First-principles data

According to EAM (force field), rhombohedral CoNi4Pt2 in R3m has an elastic constant C44 of 57.73 GPa, a Poisson's ratio (Hill average) of 0.350, a longitudinal speed of sound in a polycrystal of 4.424 km/s, a transverse speed of sound in a polycrystal of 2.125 km/s and an elastic Debye temperature of 310.6 K. According to HSE06, monoclinic GeHf3O8 in P2/m has a calculated widest gap near the Fermi level of 4.329 eV and a calculated gap between filled and empty levels of 4.329 eV. According to LDA, triclinic Mo4S2Se3Te3 in P1 has a calculated widest gap near the Fermi level of 0.706 eV and a calculated gap between filled and empty levels of 0.706 eV. At the HISS level, monoclinic CoNiRu(100) in C2/m (20.9 Å film) shows a density of states within about 0.2 eV of the Fermi level of 0.311 states/eV per atom, a spin polarisation near the Fermi level of -20.53 % and a largest spin moment on one atom of 2.095 μB. At the HSE06 level, a (100) film of Au3Sn4 (about 8 Å thick (on the ordered crystal's own axes)) shows a density of states within about 0.2 eV of the Fermi level of 0.435 states/eV per atom. According to r2SCAN, Cd replacing Ga (Cd_{Ga}) in cubic AlGa3Li8Rh4 in P-43m (1 in 6) has a substitution energy of 1.11 eV. At the PBEsol level, cubic NiSbTe(001) in P2_13 (6.3 Å film) shows a surface energy of 0.62 J/m2. According to HISS, orthorhombic BaHfSe3(001) in Cmcm (5.2 Å film) has an ionization potential of 5.47 eV. At the HSE06 level, the (10-10) surface of Sc2Rh3Ga in P-3m1 (7.6 Å film) (remark: doubtful: it includes the strain energy of another functional's geometry) shows a surface energy of 2.06 J/m2. According to r2SCAN+SOC, hexagonal Ge2Pd6Sb(10-10) in P-62m (12.3 Å film) has a work function of 4.58 eV. At the HSE06 level, orthorhombic SrZn in Pnma shows a calculated band gap of 0.00 eV. According to vdW-DF3-opt2, tetragonal stannic sulfide (SnS2) in P4_2/nmc has a volume of 25.5 Å³/atom. At the LDA level, the (111) surface of cubic dinickel silicide (Ni2Si) in Fm-3m (12.1 Å film) shows a density of states within about 0.2 eV of the Fermi level of 0.476 states/eV per atom. At the LDA level, Pb substituting for Sn in alpha-SnO in P4/nmm (1 in 16) (remark: doubtful: it includes the strain energy of another functional's geometry) shows a substitution energy of 0.35 eV. According to r2SCAN, the (010) surface of LaRh2Zn5 in Immm (3.7 Å film) (remark: doubtful) has a density of states within about 0.2 eV of the Fermi level of 0.385 states/eV per atom. According to LDA, trigonal PbS3Sn2(11-20) in P-3m1 (4.1 Å film) has an electron affinity of 3.75 eV.